Calculated properties

crystal & symmetry & system & functional & HSE06 migration energy for vacancy-mediated Cd diffusion along the most favorable pathway [eV] \\
\hline
BeCd$_{3}$Te$_{4}$ & P-43m & ion: Cd, by: vacancy, directions: 1 & a search for hops corrected in HSE06 (with a learned potential, which alone relaxed some or all structures) & 0.96 \\